## Tl₃Ga₃SeS₂Te₃ (P1), at a pressure of 2 GPa
LDA results
calculated band gap: 0.38 eV

## CaZn₃Al (I4mm), lattice fixed to that of SrZn₃Al
HSE06 results
calculated band gap: 0.00 eV

## Mo3WO12 (P1)
HSE06 results
calculated band gap: 2.84 eV

## Al₄BAs₃Sb₂ (Cm)
HSEsol+SOC results
calculated band gap: 1.11 eV